## baddeleyite-type HfO$_{2}$, S-for-O substitution, on the O site with 3 Hf neighbours at a mean 2.08 Å, net spin 0 μB at charge +2 and 1 μB at charge +1
DD-r2SCAN results
remark: it has rearranged away from the named sites; one charge is never the lowest (negative U)
ΔQ (+2/+1): 4.21 amu^½ Å
maximum atomic displacement between charge states +2 and +1: 0.40 Å